L21 Ni2MgSb
functional: r²SCAN, from the optical spectrum
Drude plasma frequency: 5.72 eV

W3Ta5 (P4/mmm)
functional: r²SCAN, from the optical spectrum
Drude plasma frequency: 6.90 eV

Zn3NiTi (P4/nmm)
functional: r²SCAN, from the optical spectrum
Drude plasma frequency: 3.50 eV

SrPt6As2 (Pa-3)
functional: r²SCAN, from the optical spectrum
Drude plasma frequency: 1.85 eV

Ga3CuTi5 (P63/mcm), wavelength: 555, thickness: 200
functional: PBEsol, from the optical spectrum
Drude plasma frequency: 2.89 eV

Cu7Ni (R-3m)
functional: r²SCAN, from the optical spectrum
Drude plasma frequency: 7.75 eV

Al2PtHf6 (P-62m)
functional: r²SCAN, from the optical spectrum
Drude plasma frequency: 3.85 eV

Bi3SnPt2 (Pm)
functional: r²SCAN+rVV10, from the optical spectrum
Drude plasma frequency: 4.38 eV

Ga8RuU2 (P4/mmm)
functional: r²SCAN, from the optical spectrum
Drude plasma frequency: 3.23 eV

Heusler Co2NbAl (Fm-3m)
functional: r²SCAN, from the optical spectrum
Drude plasma frequency: 3.04 eV

Nb3TaTe8 (P-6m2)
functional: r²SCAN, from the optical spectrum
Drude plasma frequency: 2.64 eV

Ag6Cu6La (Immm)
functional: r²SCAN, from the optical spectrum
Drude plasma frequency: 4.50 eV